Computed values

Compound & Case & Functional & Remark & Result \\
\hline
B-decorated Σ3(112)/[1-10] STGB in fcc-Rh & interstitially segregated, 5.65 solute atoms per square nanometre & PBEsol + Landauer transport & the same calculation in r2SCAN missed its lab check on pure metals' clean boundaries; the functionals differ widely on the added resistance; may not be converged & solute-induced increase in specific grain boundary resistance 0.005 fΩ m²; ASR (area-specific resistance) 0.391 fΩ m²; mean electron reflectivity 47.3 %; G/A (Landauer) 1.210 ×10¹⁵ S/m² \\
amorphous In-Zn oxide (In:Zn = 1:2) & O atom (bonded to 1 In and 3 Zn; 3.70 Å from the defect) at interstitial H (charge +1; as a hydroxyl; nearest metals Zn at 2.4 Å, Zn at 2.6 Å, Zn at 2.6 Å, In at 2.7 Å and In at 2.8 Å) & r²SCAN & not checked against measurements; a learned potential made the glass; without the cell's charged background, about 0.2 eV higher per unit of positive charge; with the core hole its sign may differ & O 1s binding energy shift in the initial-state approximation, relative to the O mean in the pristine film 0.54 eV; initial-state chemical shift of the O 1s XPS binding energy from the same atom's defect-free value 0.00 eV \\
pre-reactive complex in the gas-phase reaction of Mo(CO)5 with SiH3NHSiH3 to give MoH(N(SiH3)2)(CO)5 & singlet; second reactant: a molecular model of an imide bridge; surface modeled: silicon nitride & PBE0-D3(BJ)//ωB97X-D3(BJ) & not checked against measurements & 298 K enthalpy referenced to the isolated reactants -99.9 kJ/mol \\
gas-phase reaction BCl3(SMe2) → BCl3 + Me2S & - & a collision-limit estimate on CCSD(T)//PBE0-D3(BJ) & not checked against measurements; at the collision or kT/h limit & log10 of the upper-bound first-order rate constant (s⁻¹) in the high-pressure limit at 400 °C 13.1 \\